The initial uptake of bis(cyclopentadienyl)dimethylhafnium after the inhibitor aniline (100 Pa; a full layer wherever it stays) on clean W(110) vs. a-Si₃N₄ bearing 4.3 NH₂/nm² and 4.3 NH/nm² (precursor supplied at 10 Pa) was studied in transition-state theory on r²SCAN+rVV10 (no better than guessing on published processes) (remark: this method missed its lab check on sticking probabilities; first steps on ideal surfaces, not a film's selectivity; one patch of a glass that a learned potential made; the slab has a lower form; this approach missed its lab check on selectivity; uptake on W(110) is rough), where its base-10 logarithm of the uptake rate on W(110) relative to Si₃N₄ at 150 °C equals 3.1, its base-10 logarithm of the uptake rate on W(110) relative to Si₃N₄ at 250 °C equals 2.4 and its base-10 logarithm of the uptake rate on W(110) relative to Si₃N₄ at 350 °C equals 1.8.